Computed values

* Nb5Te in C2/m: HSE06 D(E) averaged from about 0.4 eV below to about 0.4 eV above EF 0.528 states/eV per atom
* Hf5TaRu6 in Immm: HSE06 (remark: doubtful: it includes the strain energy of another functional's geometry) E_form -0.9 eV/atom
* Nb2MoGa2 in P4/mbm: LDA D(E) averaged from about 0.4 eV below to about 0.4 eV above EF 0.461 states/eV per atom
* YAu3Ga2 in C2/m: WC (remark: doubtful: it includes the strain energy of another functional's geometry) E_form -0.6 eV/atom